1. Sr2BiScO6 (Fm-3m): r2SCANh ΔEf -2.63 eV per atom
2. Ba3CoS5 (I4/mcm): r2SCAN maximum local magnetic moment 2.63 μ_B, μ0M 0.00 T, ferromagnetic stabilization energy relative to the lowest competing magnetic order -35 meV per magnetic atom
3. Zr3Ti2Cu3H (P63/mcm): r2SCAN calculated VBM–CBM gap 0.00 eV
4. Th2PaO6 (P-3m1): r2SCAN mean atomic volume 14.4 Å^3/atom
5. In17Mo4S32 (R3m): r2SCAN ρ 4.70 g/cc, E_compound − E_competing phases 33 meV atom⁻¹, cohesive energy 3.74 eV per atom
6. Ba2MgCd3Bi4 (P-4m2): r2SCAN+rVV10 net magnetic moment μ 0.00 μ_B/atom
7. (C3H10N)(BF4) (P21/m): r2SCAN+rVV10 ΔEf -1.03 eV per atom
8. RhNbO4 (P-1), gap: HSE06, wavelength: 589, thickness: 500: r2SCAN with independent particles and HSE06's gap, at long wavelengths static refractive index in the independent-particle approximation 2.83, long-wavelength birefringence in the independent-particle approximation 0.184